Formula	Space group	Case	Functional	Result
γ-SeO2	Pmc21	-3% biaxial strain in the (001) plane, other dimensions held	HSE06+D3(BJ)	computed smallest direct gap 5.428 eV
COSe	R3m, No. 160	-	DSH	computed smallest direct gap 7.682 eV
SnTeS4	P2/m	+4.5% shear strain between [100] and [010]	evGW@r2SCAN	computed smallest direct gap 1.897 eV
Sb2Se2Te	R3m	+1.5% shear strain between [11-20] and [1-100]	HSE06+D3	computed smallest direct gap 0.643 eV; energy relative to the unstrained cell 0.465 meV/atom; shear stress 0.482 GPa
ordered Mg$_{0.25}$Hg$_{0.75}$S$_{0.5}$Se$_{0.5}$	Fmm2, No. 42	-	HSE06	computed smallest direct gap 0.996 eV
Sc$_3$CuSiS$_7$	P6$_3$, No. 173	[1-100], [11-20] shear strain component = +2.25%	HSE06	computed smallest direct gap 2.602 eV
BaSiO3	P212121	-1.2% biaxial strain in the (100) plane	HSE06	computed smallest direct gap 6.489 eV
Ba$_2$Sc$_3$GaO$_8$	P3, No. 143	-	HSE06	computed smallest direct gap 4.916 eV